Calculated properties

At the r2SCAN level, ordered Ta1.5Nb0.5Mo (space group I4/mmm) ((001) biaxial strain, ε = +1%) shows a density of states within about 0.4 eV of the Fermi energy of 0.982 states/eV per atom, an E_strain of 3.386 meV/atom and an avg. in-plane stress (+ = tension) of 3.128 GPa. According to HSE06, FePb4 (space group P4/mcc) (remark: doubtful) has a density of states within about 0.4 eV of the Fermi energy of 0.396 states/eV per atom and a highest zone-center phonon frequency of the computed cell of 165.2 1/cm. According to r2SCAN, Ti2Mo8AlNi (space group P-1) (at 9 GPa) has a density of states within about 0.4 eV of the Fermi energy of 0.890 states/eV per atom. At the r2SCAN level, CaCuGe3Pd2Sr (space group P1) (-1% [001] uniaxial strain) shows a density of states within about 0.4 eV of the Fermi energy of 0.495 states/eV per atom, an E_strain of 0.312 meV/atom and a uniaxial tensile stress (negative in compression) of -0.549 GPa. At the TPSS level, BiSbTe (space group Pnma) (lattice fixed to that of BiAsTe) shows a density of states within about 0.4 eV of the Fermi energy of 0.186 states/eV per atom. At the HLE17 level, Cu8IrNi2Ru (space group I4/mmm) shows a density of states within about 0.4 eV of the Fermi energy of 0.721 states/eV per atom. According to AM05, Au8Fe3 (space group C2/m) (lattice fixed to that of Fe3Pd8) has a density of states within about 0.4 eV of the Fermi energy of 0.825 states/eV per atom, a spin polarization around the Fermi energy of -67.46 % and a maximum local spin moment of 2.907 μ_B. According to rev-vdW-DF2, NbC (space group Immm) has a density of states within about 0.4 eV of the Fermi energy of 0.367 states/eV per atom.